Crystal  Symmetry  Case  Functional  Remark  Surface energy σ [J m⁻²]
InPdPtLa  R3m  (11-20) surface plane, 6.9 Å thick film  DFT (PBEsol)  -  1.2
Fe4Co4Ni5  I4/m  (100) surface, 13.4 Å film  DFT (PBEsol)  -  3.0
Ga2InP3  C2  (100) surface plane, 11.8 Å thick film  WC  doubtful: it includes the strain energy of another functional's geometry  0.8
CuGe2As3  Imm2  (010) surface plane, 5.9 Å thick film  HISS+SOC  doubtful: it includes the strain energy of another functional's geometry  0.8
Sc4SiSe3  I4/mmm  (100) surface plane, 10.8 Å thick film  DFT (PBEsol)  -  0.7
thallium(III) fluoride  Pnma  (100) surface plane, 8.8 Å thick film  PET-MAD-S 1.6 (machine-learned potential)  -  0.9
CrB-type niobium monoboride  -  (100) surface plane, 6.6 Å thick film  HSE06 hybrid DFT  doubtful: it includes the strain energy of another functional's geometry  4.2
GaAlAs2  Imm2  (100) surface, 9.3 Å film  mBEEF  doubtful: it includes the strain energy of another functional's geometry  0.3
K3H2F  Immm  (100) surface plane, 5.8 Å thick film  HSE06 hybrid DFT  -  0.4
LaAg2SnGe  I4mm  (100) surface, 4.4 Å film  PET-OMAD-S (machine-learned potential)  -  1.0
LuRb3F6  C2/m  (010) surface plane, 13.1 Å thick film  r2SCAN+SOC  doubtful: it includes the strain energy of another functional's geometry  0.3
LaTi2Rh2  I4/mmm  (100) surface, 8.5 Å film  PET-OMAD-S (machine-learned potential)  -  1.5
InNb4C2Se  P-6m2  (11-20) surface plane, 8.1 Å thick film  HSEsol  doubtful: it includes the strain energy of another functional's geometry  2.3
iridium diboride  Pmmn  (100) surface plane, 7.8 Å thick film  rVV10  doubtful: it includes the strain energy of another functional's geometry  2.1
MoWGe4  Cmmm  (010) surface plane, 4.1 Å thick film  DFT (PBEsol)  -  1.7
Ag3Pd2Mg3  P-62m  (10-10) surface plane, 18.8 Å thick film  r2SCAN+SOC  doubtful: it includes the strain energy of another functional's geometry  1.3